Simulation summary

tetragonal HoCoCd$_2$Ga$_3$ in P$\bar{4}$m2, #115, under biaxial strain of +3% in the (001) plane by MACE-MPA-0 (machine-learned potential) -> energy relative to the unstrained cell 11.50 meV/atom, mean in-plane stress, positive in tension 2.983 GPa
tetragonal TiV$_4$Si$_3$ in I4/mcm, #140 by DFT-PBE -> largest spin moment on one atom 0.000 μB
2H-SiGe, under biaxial strain of +1.5% in the (0001) plane by DFT (r2SCAN) -> mean electron mass 0.13 m_e
SC16 GaAs by RPBE -> shear modulus (Hill average) 38.28 GPa, Young's modulus (Hill average) 92.36 GPa, elastic constant C11 101.6 GPa, elastic constant C12 27.83 GPa, elastic constant C44 39.22 GPa, Poisson's ratio (Hill average) 0.206; vs experimental value: GaAs (F-43m): shear modulus = 46.6 GPa, Young's modulus = 117 GPa, Poisson's ratio = 0.24
monoclinic Nb$_4$AsP$_3$ in C2, #5 by DFT (r2SCAN) (remark: doubtful) -> density of states within about 0.2 eV of the Fermi level 0.097 states/eV per atom
MnFeCo3Pd3 in P4mm, +1.6% biaxial strain in the (001) plane by MACE-MPA-0 (machine-learned potential) -> volume 13.5 Å³/atom
monoclinic PbSn in P2/c, #13 by DFT-PBEsol -> calculated band gap 0.00 eV
TaWC2 in P4/mmm, +3.6% biaxial strain in the (100) plane by LAK -> density of states within about 0.2 eV of the Fermi level 0.435 states/eV per atom, mean Fermi velocity 7.606 10⁵ m/s